Calculated properties

We ran SevenNet-l3i5 (machine-learned potential) on the (101) face of tetragonal silver aluminum diselenide (space group P42/m) (film 8.6 angstroms in thickness) and found that its specific surface energy is 0.28 J/m². When the (100) face of orthorhombic TiCo (space group Pnma) (film 10.4 angstroms in thickness) is calculated with optB88-vdW (remark: doubtful: it includes the strain energy of another functional's geometry), the specific surface energy is 2.53 J/m². We ran PBEsol on the (001) face of tetragonal CaIr4Si2 (space group P42/mnm) (film 9.6 angstroms in thickness) and found that its specific surface energy is 2.37 J/m². We ran LDA on the (010) face of orthorhombic TiAl2 (space group Pmmn) (film 7.5 angstroms in thickness) (remark: doubtful: it includes the strain energy of another functional's geometry) and found that its specific surface energy is 1.81 J/m².